Within LAK on r2SCAN geometries, an O atom (neighbours Ga at 1.99 Å (which has 5 O), In at 2.15 Å (5 O), In at 2.19 Å (4 O), In at 2.19 Å (3 O); 2.84 Å from the defect) at an O vacancy holding one H (charge -1; as H on metal; the missing O was bonded to 4 In; nearest metals In at 2.0 Å, In at 2.2 Å, In at 2.4 Å, In at 2.6 Å and Ga at 3.4 Å) in amorphous In-Ga-O with In:Ga = 2:1 (remark: such values missed their lab check; a learned potential made the glass; it may ionize in a larger cell; metals trap two of the electrons, and in HSE06 such forms are almost never as stable as charge +1; includes a lasting rearrangement of the glass) is found to have a C_Q (e²qQ/h) of ¹⁷O of -2.44 MHz and an asymmetry η_Q of the quadrupole coupling tensor of 0.77.
Within r²SCAN, an O atom (neighbours Ga at 1.81 Å (which has 4 O), Zn at 1.93 Å (4 O), Ga at 1.93 Å (5 O); 3.43 Å from the defect) at an O vacancy (charge +2; the missing O was bonded to 2 Ga and 1 Zn; nearest metals Ga at 1.9 Å, Ga at 2.0 Å, Zn at 2.0 Å, Zn at 3.2 Å and Ga at 3.3 Å) in amorphous Ga-Zn oxide (Ga:Zn = 2:1) (remark: such values missed their lab check; a learned potential made the glass; includes a lasting rearrangement of the glass) is found to have a C_Q (e²qQ/h) of ¹⁷O of 5.44 MHz and an asymmetry η_Q of the quadrupole coupling tensor of 0.31.
Within HSE06 on r2SCAN geometries, an O atom (bonded to 2 Ga and 2 Zn; 2.23 Å from the defect) at an O vacancy with one H 3.9 Å away (charge -1; as H on metal; the missing O was bonded to 1 Ga and 3 Zn; the metals nearest to the vacant site are Ga at 1.6 Å, Zn at 1.6 Å, Ga at 2.0 Å, Ga at 3.2 Å and Ga at 3.3 Å) in amorphous InGaZnO_x (In/Ga/Zn molar ratio 1/3/2) (remark: such values missed their lab check; a learned potential made the glass; it may ionize in a larger cell; metals trap two of the electrons, and in HSE06 such forms are almost never as stable as charge +1) is found to have a C_Q (e²qQ/h) of ¹⁷O of 3.59 MHz.
An O atom (bonded to 1 In and 2 Ga; 3.22 Å from the defect) at interstitial H (charge +1; as a hydroxyl; nearest metals Ga at 2.4 Å, Zn at 2.5 Å, In at 2.6 Å, In at 2.8 Å and Zn at 3.4 Å) in amorphous InGaZnO_x (In/Ga/Zn molar ratio 1/4/1) was studied in r²SCAN (remark: such values missed their lab check; a learned potential made the glass), where its C_Q (e²qQ/h) of ¹⁷O equals 6.49 MHz and its asymmetry η_Q of the quadrupole coupling tensor equals 0.13.
An O atom (bonded to 1 In and 3 Zn; to 4 Zn without the defect; 2.21 Å from the defect) at an O vacancy (charge +2; the missing O was bonded to 4 Zn; nearest metals Zn at 2.2 Å, Zn at 2.2 Å, Zn at 2.3 Å, Zn at 2.6 Å and In at 2.9 Å) in amorphous In-Zn oxide (In:Zn = 1:5) was studied in HSE06 on r2SCAN geometries (remark: such values missed their lab check; a learned potential made the glass; the sign means little, as η is near 1), where its C_Q (e²qQ/h) of ¹⁷O equals -1.84 MHz.
An O atom (bonded to 3 In; 3.19 Å from the defect) at interstitial H (charge +1; as a hydroxyl; nearest metals In at 2.5 Å, In at 2.5 Å, Ga at 2.5 Å, Ga at 2.5 Å and In at 2.9 Å) in amorphous In-Ga-Zn oxide (In:Ga:Zn = 2:1:1) was studied in r²SCAN (remark: such values missed their lab check; a learned potential made the glass), where its C_Q (e²qQ/h) of ¹⁷O equals 5.61 MHz and its asymmetry η_Q of the quadrupole coupling tensor equals 0.28.
An O atom (neighbours Zn at 1.99 Å (which has 4 O), In at 2.09 Å (6 O), In at 2.11 Å (4 O), In at 2.22 Å (6 O); 3.51 Å from the defect) at an O vacancy (charge 0; the missing O was bonded to 3 In; nearest metals In at 1.7 Å, In at 2.1 Å, In at 3.4 Å, In at 3.6 Å and In at 3.8 Å) in amorphous In-Zn-O with In:Zn = 2:1 was studied in LAK on r2SCAN geometries (remark: such values missed their lab check; a learned potential made the glass; it may ionize in a larger cell), where its C_Q (e²qQ/h) of ¹⁷O equals 3.00 MHz and its asymmetry η_Q of the quadrupole coupling tensor equals 0.63.
Within LAK on r2SCAN geometries, an O atom (bonded to 4 Zn; 3.44 Å from the defect) at an O vacancy holding one H (charge -1; as H on metal; the missing O was bonded to 3 Zn; nearest metals Zn at 1.7 Å, Zn at 1.7 Å, Zn at 2.8 Å, Zn at 3.1 Å and In at 3.1 Å) in amorphous In-Zn-O with In:Zn = 1:2 (remark: such values missed their lab check; a learned potential made the glass; it may ionize in a larger cell; metals trap two of the electrons, and in HSE06 such forms are almost never as stable as charge +1; includes a lasting rearrangement of the glass) is found to have a C_Q (e²qQ/h) of ¹⁷O of 1.88 MHz.
Within r²SCAN, an O atom (of a hydroxyl; neighbours Ga at 1.92 Å (which has 4 O), Zn at 2.03 Å (4 O), Zn at 2.25 Å (5 O); H at 0.982 Å; 0.98 Å from the defect) at an O vacancy holding two H (charge +2; as one H on metal and a hydroxyl; the missing O was bonded to 4 Zn; nearest metals Zn at 1.8 Å, Zn at 1.9 Å, Zn at 2.1 Å, Zn at 2.4 Å and Zn at 3.4 Å) in amorphous Ga-Zn-O with Ga:Zn = 1:2 (remark: such values missed their lab check; a learned potential made the glass) is found to have a C_Q (e²qQ/h) of ¹⁷O of -5.56 MHz and an asymmetry η_Q of the quadrupole coupling tensor of 0.60.
An O atom (bonded to 3 In and 1 Zn at 2.09 to 2.16 Å) in amorphous In-Zn-O with In:Zn = 5:1 (no defects, quench #4) was studied in LAK on r2SCAN geometries (remark: such values missed their lab check; a learned potential made the glass), where its C_Q (e²qQ/h) of ¹⁷O equals -2.83 MHz.
Within HSE06 on r2SCAN geometries, an O atom (bonded to 3 In and 1 Ga; 3.78 Å from the defect) at an O vacancy holding two H (charge 0; as two H on metals; the missing O was bonded to 3 In and 1 Ga; nearest metals In at 2.1 Å, Ga at 2.2 Å, In at 2.3 Å, In at 2.4 Å and In at 3.3 Å) in amorphous In-Ga-O with In:Ga = 3:1 (remark: such values missed their lab check; a learned potential made the glass) is found to have a C_Q (e²qQ/h) of ¹⁷O of 1.77 MHz.
An O atom (bonded to 2 In and 1 Ga; to 3 In without the defect; 3.53 Å from the defect) at interstitial H (charge -1; as a hydroxyl; nearest metals Zn at 2.2 Å, In at 2.4 Å, In at 2.6 Å, In at 2.8 Å and Ga at 3.3 Å) in amorphous InGaZnO_x (In/Ga/Zn molar ratio 2/3/1) was studied in HSE06 on r2SCAN geometries (remark: such values missed their lab check; a learned potential made the glass; metals trap two of the electrons, and in HSE06 such forms are almost never as stable as charge +1), where its C_Q (e²qQ/h) of ¹⁷O equals 4.93 MHz.
Within r²SCAN, an O atom (bonded to 1 In, 1 Ga and 2 Zn; 2.84 Å from the defect) at an O vacancy (charge 0; the missing O was bonded to 1 In, 1 Ga and 2 Zn; nearest metals Zn at 1.6 Å, Zn at 1.7 Å, In at 2.2 Å, Ga at 2.4 Å and Zn at 2.8 Å) in amorphous InGaZnO_x (In/Ga/Zn molar ratio 1/3/6) (remark: such values missed their lab check; a learned potential made the glass; the sign means little, as η is near 1) is found to have a C_Q (e²qQ/h) of ¹⁷O of -4.94 MHz and an asymmetry η_Q of the quadrupole coupling tensor of 1.
Within HSE06 on r2SCAN geometries, an O atom (bonded to 1 In, 1 Ga and 1 Zn; 2.64 Å from the defect) at an O vacancy with one H 4.1 Å away (charge +1; as H on metal; the missing O was bonded to 2 Ga and 1 Zn; the metals nearest to the vacant site are Zn at 2.0 Å, Ga at 2.5 Å, Ga at 3.3 Å, In at 3.6 Å and In at 3.7 Å) in low-density non-crystalline InGaZnO4 (mass density 4.75 g/cm³) (remark: such values missed their lab check; a learned potential made the glass; includes a lasting rearrangement of the glass) is found to have a C_Q (e²qQ/h) of ¹⁷O of 5.58 MHz.
An O atom (bonded to 1 In, 2 Ga and 1 Zn; 3.52 Å from the defect) at an O vacancy holding one H (charge +1; as H on metal; the missing O was bonded to 1 In, 1 Ga and 2 Zn; nearest metals Zn at 1.8 Å, Zn at 1.9 Å, In at 2.2 Å, Ga at 2.3 Å and Zn at 3.4 Å) in amorphous InGaZnO_x (In/Ga/Zn molar ratio 2/1/3) was studied in LAK on r2SCAN geometries (remark: such values missed their lab check; a learned potential made the glass), where its C_Q (e²qQ/h) of ¹⁷O equals 2.18 MHz.
An O atom (bonded to 1 In and 2 Ga; 3.36 Å from the defect) at an O vacancy with two H 4.2 and 7.2 Å away (charge +2; as one H on metal and a hydroxyl; the missing O was bonded to 3 Ga; the metals nearest to the vacant site are Ga at 1.9 Å, Ga at 2.2 Å, Ga at 2.3 Å, Ga at 3.0 Å and Ga at 3.0 Å) in amorphous In-Ga oxide (In:Ga = 1:5) was studied in HSE06 on r2SCAN geometries (remark: such values missed their lab check; a learned potential made the glass), where its C_Q (e²qQ/h) of ¹⁷O equals 5.27 MHz.
Within r²SCAN, an O atom (bonded to 2 In, 1 Ga and 1 Zn; 3.79 Å from the defect) at interstitial H (charge +1; as a hydroxyl; nearest metals In at 2.5 Å, Ga at 2.6 Å, In at 2.7 Å, In at 2.7 Å and In at 2.7 Å) in amorphous In-Ga-Zn oxide (In:Ga:Zn = 3:1:1) (remark: such values missed their lab check; a learned potential made the glass) is found to have a C_Q (e²qQ/h) of ¹⁷O of -4.16 MHz and an asymmetry η_Q of the quadrupole coupling tensor of 0.42.
Within LAK on r2SCAN geometries, an O atom (bonded to 3 In and 1 Zn; 3.25 Å from the defect) at interstitial H (charge +1; as a hydroxyl; nearest metals Ga at 2.4 Å, Zn at 2.7 Å, In at 2.7 Å, Ga at 2.8 Å and In at 3.2 Å) in amorphous In-Ga-Zn oxide (In:Ga:Zn = 3:2:1) (remark: such values missed their lab check; a learned potential made the glass; the sign means little, as η is near 1) is found to have a C_Q (e²qQ/h) of ¹⁷O of -2.32 MHz.
Within r²SCAN, an O atom (bonded to 4 In; 3.96 Å from the defect) at interstitial H (charge -1; as H on metal; nearest metals Zn at 1.7 Å, In at 1.9 Å, Zn at 2.2 Å, Zn at 3.3 Å and In at 3.5 Å) in amorphous InGaZnO_x (In/Ga/Zn molar ratio 5/1/6) (remark: such values missed their lab check; a learned potential made the glass; usually not the lowest form at this charge) is found to have a C_Q (e²qQ/h) of ¹⁷O of 2.22 MHz and an asymmetry η_Q of the quadrupole coupling tensor of 0.65.
An O atom (bonded to 1 In and 3 Zn; 2.96 Å from the defect) at an O vacancy (charge +2; the missing O was bonded to 2 In and 1 Ga; nearest metals In at 2.3 Å, In at 2.3 Å, Ga at 3.2 Å, Ga at 3.3 Å and Ga at 3.3 Å) in amorphous InGaZnO_x (In/Ga/Zn molar ratio 1/1/2) was studied in LAK on r2SCAN geometries (remark: such values missed their lab check; a learned potential made the glass; includes a lasting rearrangement of the glass), where its C_Q (e²qQ/h) of ¹⁷O equals -3.18 MHz.
Within r²SCAN, an O atom (bonded to 1 Ga and 2 Zn; 3.93 Å from the defect) at an O vacancy (charge +2; the missing O was bonded to 2 Ga and 1 Zn; nearest metals Ga at 2.0 Å, Ga at 2.1 Å, Zn at 2.1 Å, Ga at 2.2 Å and Ga at 3.2 Å) in amorphous Ga-Zn oxide (Ga:Zn = 1:1) (remark: such values missed their lab check; a learned potential made the glass; includes a lasting rearrangement of the glass) is found to have a C_Q (e²qQ/h) of ¹⁷O of 5.54 MHz and an asymmetry η_Q of the quadrupole coupling tensor of 0.37.
An O atom (bonded to 2 Ga and 2 Zn; 3.21 Å from the defect) at interstitial H (charge -1; as H on metal; nearest metals Zn at 1.6 Å, Zn at 1.7 Å, Zn at 2.5 Å, Zn at 3.0 Å and Ga at 3.0 Å) in amorphous Ga-Zn-O with Ga:Zn = 1:5 was studied in LAK on r2SCAN geometries (remark: such values missed their lab check; a learned potential made the glass; usually not the lowest form at this charge; includes a lasting rearrangement of the glass), where its C_Q (e²qQ/h) of ¹⁷O equals 2.95 MHz.
An O atom (bonded to 2 In and 2 Zn; 2.79 Å from the defect) at an O vacancy holding one H (charge -1; as H on metal; the missing O was bonded to 2 In, 1 Ga and 1 Zn; nearest metals Ga at 1.8 Å, In at 2.1 Å, In at 2.2 Å, Zn at 2.2 Å and In at 3.5 Å) in amorphous InGaZnO_x (In/Ga/Zn molar ratio 5/1/3) was studied in r²SCAN (remark: such values missed their lab check; a learned potential made the glass; it may ionize in a larger cell; metals trap two of the electrons, and in HSE06 such forms are almost never as stable as charge +1), where its C_Q (e²qQ/h) of ¹⁷O equals 4.13 MHz and its asymmetry η_Q of the quadrupole coupling tensor equals 0.24.
An O atom (bonded to 4 In; 3.26 Å from the defect) at interstitial H (charge -1; as H on metal; nearest metals In at 1.8 Å, In at 2.1 Å, In at 3.1 Å, Ga at 3.3 Å and Ga at 3.3 Å) in amorphous In-Ga oxide (In:Ga = 1:1) was studied in HSE06 on r2SCAN geometries (remark: such values missed their lab check; a learned potential made the glass; usually not the lowest form at this charge; includes a lasting rearrangement of the glass), where its C_Q (e²qQ/h) of ¹⁷O equals 2.05 MHz.
An O atom (bonded to 3 Ga; 3.71 Å from the defect) at an O vacancy (charge +2; the missing O was bonded to 3 Ga; nearest metals Ga at 1.9 Å, Ga at 2.1 Å, Ga at 2.4 Å, Ga at 3.5 Å and Ga at 3.5 Å) in Ga2O3 in the amorphous state was studied in LAK on r2SCAN geometries (remark: such values missed their lab check; a learned potential made the glass), where its C_Q (e²qQ/h) of ¹⁷O equals 5.28 MHz.
Within HSE06 on r2SCAN geometries, an O atom (bonded to 3 Ga; 2.39 Å from the defect) at an O vacancy holding two H (charge 0; as two H on metals; the missing O was bonded to 2 Ga and 1 Zn; nearest metals Ga at 1.7 Å, Ga at 1.9 Å, Zn at 2.0 Å, Ga at 3.0 Å and Ga at 3.2 Å) in amorphous Ga-Zn-O with Ga:Zn = 5:1 (remark: such values missed their lab check; a learned potential made the glass) is found to have a C_Q (e²qQ/h) of ¹⁷O of 6.40 MHz.
An O atom (neighbours Zn at 1.94 Å (which has 4 O), Zn at 1.96 Å (4 O), Zn at 2.01 Å (4 O), Zn at 2.01 Å (3 O); 2.4 Å from the defect) at an O vacancy (charge 0; the missing O was bonded to 2 In and 1 Zn; nearest metals Zn at 1.2 Å, In at 1.9 Å, In at 2.1 Å, Zn at 3.2 Å and Zn at 3.4 Å) in amorphous In-Zn-O with In:Zn = 1:3 was studied in LAK on r2SCAN geometries (remark: such values missed their lab check; a learned potential made the glass), where its C_Q (e²qQ/h) of ¹⁷O equals -1.26 MHz and its asymmetry η_Q of the quadrupole coupling tensor equals 0.76.
An O atom (bonded to 1 In and 2 Ga; to 2 In and 2 Ga without the defect; 1.75 Å from the defect) at interstitial H (charge -1; as a hydroxyl; nearest metals Ga at 2.3 Å, Ga at 2.5 Å, Ga at 2.5 Å, Ga at 2.6 Å and In at 3.0 Å) in amorphous In-Ga-O with In:Ga = 1:2 was studied in LAK on r2SCAN geometries (remark: such values missed their lab check; a learned potential made the glass; metals trap two of the electrons, and in HSE06 such forms are almost never as stable as charge +1; includes a lasting rearrangement of the glass), where its C_Q (e²qQ/h) of ¹⁷O equals 3.70 MHz.
Within r²SCAN, an O atom (bonded to 3 In and 1 Ga; 2.86 Å from the defect) at an O vacancy with one H 4.1 Å away (charge -1; as H on metal; the missing O was bonded to 3 In and 1 Ga; the metals nearest to the vacant site are In at 1.6 Å, In at 1.7 Å, In at 2.5 Å, In at 3.3 Å and In at 3.4 Å) in amorphous InGaZnO_x (In/Ga/Zn molar ratio 4/1/1) (remark: such values missed their lab check; a learned potential made the glass; it may ionize in a larger cell; metals trap two of the electrons, and in HSE06 such forms are almost never as stable as charge +1) is found to have a C_Q (e²qQ/h) of ¹⁷O of 2.29 MHz and an asymmetry η_Q of the quadrupole coupling tensor of 0.34.
An O atom (bonded to 1 In and 3 Zn; to 1 In and 2 Zn without the defect; 3.17 Å from the defect) at an O vacancy (charge +2; the missing O was bonded to 1 In and 3 Zn; nearest metals In at 1.9 Å, Zn at 2.2 Å, Zn at 2.6 Å, Zn at 3.0 Å and Zn at 3.3 Å) in amorphous In-Zn oxide (In:Zn = 1:1) was studied in HSE06 on r2SCAN geometries (remark: such values missed their lab check; a learned potential made the glass; includes a lasting rearrangement of the glass; the sign means little, as η is near 1), where its C_Q (e²qQ/h) of ¹⁷O equals -2.55 MHz.
An O atom (bonded to 2 In and 1 Ga at 1.80 to 2.25 Å) in amorphous InGaZnO_x (In/Ga/Zn molar ratio 1/2/1) (no defects, quench #7) was studied in r2SCAN with semicore states (remark: such values missed their lab check; a learned potential made the glass), where its C_Q (e²qQ/h) of ¹⁷O equals 6.17 MHz.